Simulation summary

Task: estimate the r2SCAN result for the (11-21) surface plane of CoTiGe in P-62m.
Answer: surface energy γ 1.83 J/m2

Q: What does r2SCAN+U give for Mo$_3$Mg$_3$O$_8$ in P2$_1$?
A: The net magnetic moment μ is 0.00 Bohr magnetons per atom.

Q: What does r2SCAN give for the (010) surface plane of Ga$_2$NiLa$_2$ in Cmcm (spin polarization neglected)?
A: The surface energy γ is 0.84 J/m2.

Q: What does r2SCAN+rVV10 give for Cs5As3O10 in C2/c?
A: The ΔH$_f$ is -1.83 eV/atom.

Q: What does r2SCAN give for CaY2Be2P4ON10 in Pc?
A: The density ρ is 3.98 g cm⁻³, the energy relative to competing phases is 39 meV per atom and the cohesive energy is 5.53 eV/atom.

Q: What does an estimate of Ce³⁺'s light (r2SCAN+U ΔSCF and a learned potential's force constants, scaled to measurement) give for La$_8$Rb$_8$Cs$_{16}$H$_4$OF$_{42}$ in P1 (site: La1)?
A: The predicted energy of the 5d–4f luminescence of Ce³⁺ is 1.55 eV.

Q: What does r2SCAN+rVV10 give for AlCdBaF$_7$ in P2/c?
A: The density ρ is 5.20 g cm⁻³, the energy relative to competing phases is 0 meV per atom and the cohesive energy is 4.99 eV/atom.

Task: estimate the r2SCAN result for Ru$_3$GdNaSi$_2$As in P4/nmm.
Answer: V/N 17.6 Å³ per atom

Q: What does HSE06+D3 give for ordered In$_{0.25}$Al$_{0.75}$Sb in P-43m?
A: The net magnetic moment μ is 0.00 Bohr magnetons per atom.

Task: estimate the r2SCAN result for Au$_3$LuSm$_2$Sb$_4$ in I-42d.
Answer: V/N 24.5 Å³ per atom

Q: What does r2SCAN give for the (100) surface plane of BiNiLa$_3$ in Pnma?
A: The surface energy γ is 0.82 J/m2.

Task: estimate the r2SCAN result for Sc3Hf2Pt2Cu3Sn5 in C2.
Answer: ΔH$_f$ -0.77 eV/atom

Q: What does r2SCAN+rVV10, against HSE06's band edges give for palladium replacing silver in AlBeCdAgS$_4$ in I-4?
A: The E$_C$ − E$_D$ is 2.43 eV, the acceptor ionization energy ΔE$_A$ from the valence band edge is 2.14 eV, the depth of the defect's deepest level from the nearer band edge is 1.01 eV, the peak position of the acceptor luminescence band is 1.73 eV and the classical capture barrier height in the configuration coordinate diagram is 1.80 eV.

Q: What does r2SCAN+U give for Mo$_7$Al$_8$FeO$_{24}$ in Pm?
A: The ΔH$_f$ is -2.56 eV/atom.

Q: What does r2SCAN give for Al$_5$Co$_{24}$ in I-43m?
A: The shear modulus G is 56 GPa and the tensile modulus is 153 GPa.

Q: What does r2SCAN give for Rh$_2$W$_3$SiC in Fd-3m?
A: The V/N is 13.1 Å³ per atom.

Q: What does HSE06+D3 give for Au$_3$Sb$_4$P$_8$IF$_{48}$ in P-1?
A: The computed energy gap is 5.16 eV.

Q: What does r2SCAN+rVV10 give for the (0001) surface plane of W$_2$TaNaN$_4$ in R-3m?
A: The workfunction is 2.33 eV.

Task: estimate the r2SCAN result for the (0001) surface plane of Nb$_3$ScO$_6$ in P6$_3$22.
Answer: r2SCAN molecular adsorption energy of CH$_4$ -0.41 eV

Q: What does r2SCAN give for SrGeN$_2$ in P2$_1$/c?
A: The net magnetic moment μ is 0.00 Bohr magnetons per atom.

Q: What does r2SCAN give for Hg$_4$NiMg in Cmmm?
A: The computed energy gap is 0.00 eV.

Q: What does r2SCAN give for half-Heusler RuTiSb in F-43m?
A: The V/N is 19.2 Å³ per atom.

Task: estimate the HSE06 result for SrNb2Se4 in Pmmn.
Answer: computed energy gap 1.07 eV

Q: What does r2SCAN+rVV10 give for the (110) surface plane of Ca$_2$CsCl$_5$ in Cmmm?
A: The surface energy γ is 0.32 J/m2.